DFT results

## clean p(2×2)-reconstructed Si(100) surface with asymmetric (buckled) dimers after uptake of 5.1 H atoms/nm², reaction H(g) → H(surface), 1.18 nm² cell
r2SCAN+rVV10 results
remark: this method missed its lab check on metals
mean reaction energy (from zero up to this coverage): -3.40 eV